crystal; space group; system; theory; emission linewidth at 300 K for electron capture by the 0 charge state [eV]
SnAg2GeS4; Pmn21; nitrogen atom occupying a sulfur lattice site, position 2a, x/a = 0, y/b = 0.66, z/c = 0.61; r²SCAN with HSE06 band edges; 0.34